monoclinic B<sub>6</sub>As<sub>5</sub>Sb in #6, neutral Va<sub>As</sub> defect (site 1 of 5), 48-atom cell, from the pure elements by DFT-LDA (remark: doubtful: it includes the strain energy of another functional's geometry) => defect formation energy 5.95 eV
Y3Sc2 in C2/c by r2SCAN meta-GGA => lattice constant a 11.56 Å, lattice constant b 6.103 Å, lattice constant c 8.980 Å, density 3.978 g/cm³, mean distance to the nearest neighbour 3.367 Å, β of the conventional cell 109.9 °
rhombohedral Cd<sub>7</sub>S<sub>2</sub>Te<sub>5</sub> in #160 by M08-SO => computed widest gap near the Fermi level 2.443 eV, computed gap between filled and empty levels 2.443 eV
TiSn4S8Se2 in C2/m, sheet, 1 layer by TM (remark: doubtful: it includes the strain energy of another functional's geometry) => energy of formation -0.64 eV/atom
orthorhombic niobium selenide NbSe<sub>5</sub> in #63, sheet, 3 layers by HISS => computed band gap 0.00 eV
ScHfZr2N4 in P2/m, neutral C interstitial, 32-atom cell, from the pure elements by r2SCAN+SOC (remark: doubtful: it includes the strain energy of another functional's geometry) => defect formation energy 4.39 eV
KCuCl2, (11-20) film, about 10 Å thick (on the ordered crystal's own axes), with Rb for the outermost K by HISS => ionization energy 6.87 eV
CuTa2O6 in Immm, Al substituting for Cu (site 2 of 2), 1 in 4 by LC-ωPBE (remark: doubtful) => computed widest gap near the Fermi level 4.917 eV; vs expt.: undoped CuTa2O6 (phase not stated): band gap 2.4 eV